Calculated properties

Crystal  System  Theory  Remark  Specific resistance of one spin channel alone (spin up) [fΩ m²]  Specific resistance of one spin channel alone (spin down) [fΩ m²]
Co-for-Si substitution at the (101) twin boundary of MnP-structure NiSi  number of solute atoms per unit GB area = 1.98 nm⁻²  PBEsol + Landauer transport  the same calculation in r2SCAN missed its lab check on pure metals' clean boundaries; a lower structure may exist; what a magnetic solute adds depends strongly on the functional; may not be converged  5.25  6.28